| formula | case | method | remark | result |
|---|---|---|---|---|
| clean Si(100)-p(2×2) buckled-dimer surface after addition of 5.1 Br atoms per nm² | recoil ejection of SiBr from the surface, kick along the outward normal to the group SiBr as a whole, which has 3 Si-Si bonds to the surface and whose Si lies 2.10 Å below the highest atom, 1.18 nm² cell at 0 K | r²SCAN+rVV10 on r²SCAN geometries | the same calculation in r2SCAN missed its lab check on differences between elements' cohesive energies | ΔE for removal of neutral SiBr to infinity (all atoms frozen) 6.38 eV |
| bare AlN(10-10) | recoil ejection of Al from the surface, kick 25° from the outward normal at a random open azimuth to the Al atom, which has 3 Al-N bonds to the surface and lies 0.21 Å below the highest atom, 0.93 nm² cell at 0 K | PBEsol on r²SCAN geometries | not checked against measurements | single-point removal energy of neutral Al with no geometry optimization 11.94 eV |
| initially clean amorphous InGaZnO4 in which O is replaced by 2 F, 7.7 per square nanometre | recoil ejection of In from the surface, kick along the outward normal to the In atom, which has 2 In-O and 4 In-F bonds to the surface and lies 1.78 Å below the highest atom, 1.16 nm² cell at 0 K | PBEsol on r²SCAN geometries | not checked against measurements; a learned potential made the glass | single-point removal energy of neutral In with no geometry optimization 13.61 eV |
| m-HfO2(-111) bearing 2.3 nm⁻² terminal and 2.3 nm⁻² bridging OH, then with F substituted for OH at 4.6 nm⁻² | recoil ejection of HfF from the surface, kick along the outward normal to the group HfF as a whole with ligands that it shared with its neighbours, which has 5 Hf-O, 1 Hf-F and 1 F-Hf bonds to the surface and whose Hf lies 1.19 Å below the highest atom, 1.31 nm² cell at 0 K | PBEsol on r²SCAN geometries | not checked against measurements | ΔE for removal of neutral HfF to infinity (all atoms frozen) 21.79 eV |
| initially bare Al(111), then modified (added O: 1.2 per nm²) | recoil ejection of AlO from the surface, kick along the outward normal to the group AlO as a whole with ligands that it shared with its neighbours, which has 9 Al-Al and 2 O-Al bonds to the surface and whose Al lies 0.76 Å below the highest atom, 0.83 nm² cell at 0 K | r²SCAN+rVV10 on r²SCAN geometries | the same calculation in r2SCAN missed its lab check on differences between elements' cohesive energies | ΔE for removal of neutral AlO to infinity (all atoms frozen) 6.90 eV |
| initially clean Mo(110) with 3.6 H atoms added per nm² | recoil ejection of H from the surface, kick along the outward normal to the H atom, which has 3 H-Mo bonds to the surface and is outermost, 0.84 nm² cell at 0 K | r²SCAN+rVV10 on r²SCAN geometries | the same calculation in r2SCAN missed its lab check on differences between elements' cohesive energies | single-point removal energy of neutral H with no geometry optimization 3.24 eV |
| monolayer of MoS2, then modified (S replaced by 2 O: 5.7 per nm²) | recoil ejection of SO2 from the surface, kick along the outward normal to the group SO2 as a whole, which has 2 S-O bonds to the surface and whose S lies 0.71 Å below the highest atom, 1.40 nm² cell at 0 K | r²SCAN+rVV10 on r²SCAN geometries | not checked against measurements | ΔE for removal of neutral SO2 to infinity (all atoms frozen) 4.27 eV |
| H-terminated Si0.5Ge0.5(100)-(2×1), one H per dimer atom, with F replacing H at 6.5 nm⁻² | recoil ejection of Si from the surface, kick along the outward normal to the Si atom and not to its ligands, which has 3 Si-F and 1 Si-Ge bonds to the surface or its ligands and lies 0.98 Å below the highest atom, 1.22 nm² cell at 0 K | HSE06 on r²SCAN geometries | not checked against measurements | single-point removal energy of neutral Si with no geometry optimization 18.15 eV |
| bare 4H-SiC(11-20) | recoil ejection of C from the surface, kick along the outward normal to the C atom, which has 4 C-Si bonds to the surface and lies 1.56 Å below the highest atom, 1.07 nm² cell at 0 K | DFT-r2SCAN | not checked against measurements | single-point removal energy of neutral C with no geometry optimization 11.81 eV |
| β-Si3N4 (10-10), starting from the bare surface, with 3 O in place of 2 N at 6.0 per nm² | recoil ejection of SiO3 from the surface, kick along the outward normal to the group SiO3 as a whole with ligands that it shared with its neighbours, which has 1 Si-O and 3 O-Si bonds to the surface and whose Si lies 2.42 Å below the highest atom, 1.32 nm² cell at 0 K | DFT-r2SCAN | not checked against measurements | ΔE for removal of neutral SiO3 to infinity (all atoms frozen) 20.98 eV |
| initially bare Ru(0001), then modified (added S: 1.3 per nm²) | recoil ejection of S from the surface, kick along the outward normal to the S atom, which has 3 S-Ru bonds to the surface and is outermost, 0.76 nm² cell at 0 K | r²SCAN+rVV10 on r²SCAN geometries | the same calculation in r2SCAN missed its lab check on differences between elements' cohesive energies | single-point removal energy of neutral S with no geometry optimization 6.27 eV |
| bare wurtzite ZnO(10-10) | recoil ejection of O from the surface, kick along the outward normal to the O atom, which has 4 O-Zn bonds to the surface and lies 0.99 Å below the highest atom, 1.34 nm² cell at 0 K | r²SCAN+rVV10 on r²SCAN geometries | not checked against measurements | single-point removal energy of neutral O with no geometry optimization 6.99 eV |
| SiO2 in the α-cristobalite phase with 4.9 F atoms per nm² on its (101) facet | recoil ejection of F from the surface, kick 50° from the outward normal at a random open azimuth to the F atom, which has 1 F-Si bond to the surface and is outermost, 1.63 nm² cell at 0 K | PBEsol on r²SCAN geometries | not checked against measurements | single-point removal energy of neutral F with no geometry optimization 7.38 eV |
| MgO(100) slab, bare before O was replaced by 2 F at 5.7 per nm² | recoil ejection of MgF from the surface, kick along the outward normal to the group MgF as a whole with ligands that it shared with its neighbours, which has 1 Mg-O, 3 Mg-F and 2 F-Mg bonds to the surface and whose Mg lies 0.16 Å below the highest atom, 1.41 nm² cell at 0 K | PBEsol on r²SCAN geometries | not checked against measurements | ΔE for removal of neutral MgF to infinity (all atoms frozen) 9.50 eV |
| TiN(100) slab, bare before N was replaced by 3 Cl at 2.8 per nm² | recoil ejection of Cl from the surface, kick along the outward normal to the Cl atom, which has 3 Cl-Ti bonds to the surface and lies 1.02 Å below the highest atom, 0.71 nm² cell at 0 K | DFT-r2SCAN | not checked against measurements | single-point removal energy of neutral Cl with no geometry optimization 4.85 eV |
| initially clean Cu(111) with 6.1 N atoms added per nm² | recoil ejection of CuN from the surface, kick along the outward normal to the group CuN as a whole with ligands that it shared with its neighbours, which has 5 Cu-Cu, 1 Cu-N and 3 N-Cu bonds to the surface and whose Cu is outermost, 0.66 nm² cell at 0 K | RPBE on r²SCAN geometries | the same calculation in r2SCAN missed its lab check on differences between elements' cohesive energies | ΔE for removal of neutral CuN to infinity (all atoms frozen) 5.66 eV |